Calculated properties

crystal & system & method & remark & segregation energy from substitutional solution in bulk molybdenum (negative when the solute is bound) [eV] \\
\hline
grain-boundary Br in bcc Mo, S3 (112)[1-10] symmetric tilt boundary & Mo substitutional site, 1.4 Å off the boundary plane, 1 solute/0.73 nm² & DFT-r2SCAN & this method missed its lab check & -0.56 \\